Simulation summary

Randomly distributed substitutional Rh on Ta sites in Ta (No. 229) (mean over directions with stationary atoms, 12.0 defects for every 100 sites of the host lattice) was studied in PBEsol + Kubo-Greenwood, where its residual resistivity equals 33.2 μΩ cm and its residual resistivity per defect concentration equals 2.8 μΩ cm per % of sites.
Randomly distributed substitutional Zn on Si sites in TiSi<sub>2</sub> (No. 70) (Si-site fraction 9%, overall site fraction 6.2/100, no phonons, direction-averaged) was studied in PBEsol + Kubo-Greenwood, where its residual resistivity equals 37.0 μΩ cm and its residual resistivity per defect concentration equals 6.0 μΩ cm per % of sites.
Within LDA + Kubo-Greenwood on PBEsol geometries, randomly distributed substitutional Mo on Ti sites in TiN (No. 225) (Ti-site fraction 24%, overall site fraction 12.0/100, no phonons, direction-averaged) is found to have a residual resistivity of 102 μΩ cm and a residual resistivity per defect concentration of 8.5 μΩ cm per % of sites.
Randomly distributed substitutional Pd on Ni sites in NiSi (No. 62) (Ni-site fraction 24%, overall site fraction 12.0/100, no phonons, direction-averaged) was studied in PBEsol + Kubo-Greenwood (remark: the extrapolation to zero broadening is over 20% unsure), where its residual resistivity equals 10.4 μΩ cm and its residual resistivity per defect concentration equals 0.87 μΩ cm per % of sites.